Calculated properties

When rubidium indium diselenide (C2/c, no. 15) is calculated with HSEsol, the energy of formation is -1.1 eV per atom.
When WMo5BC3 (Amm2, no. 38) is calculated with DFT-r2SCAN, the energy of formation is -0.1 eV per atom.
We ran HSEsol on Y4Ge2BrCl3 (P3m1, no. 156) and found that its energy of formation is -1.8 eV per atom.
We ran DFT-r2SCAN on cubic antiperovskite Ca3GeO (Pm-3m) (no spin) and found that its energy of formation is -1.7 eV per atom.
We ran DFT-PBE on Ta5WC3 (P31m) and found that its energy of formation is -0.5 eV per atom.
When Cr2VMoO8 (Cm, no. 8) is calculated with r²SCANh, the energy of formation is -2.4 eV per atom.
When AgRhF6 (R-3) is calculated with r²SCAN+rVV10, the energy of formation is -1.6 eV per atom.
We ran DFT-PBE on Ag2Ba2Se3 (R-3m, no. 166) and found that its energy of formation is -1.2 eV per atom.
When K2Mn5Cl12 (C2/m, no. 12) is calculated with r²SCAN+U+rVV10, the energy of formation is -1.8 eV per atom.
We ran HSEsol on Ba2HgWO6 (C2, no. 5) and found that its energy of formation is -2.3 eV per atom.
We ran DFT-r2SCAN on Pd2TeO6 (P312) and found that its energy of formation is -0.7 eV per atom.
When V3C2 (Fddd, no. 70) is calculated with DFT-r2SCAN, the energy of formation is -0.6 eV per atom.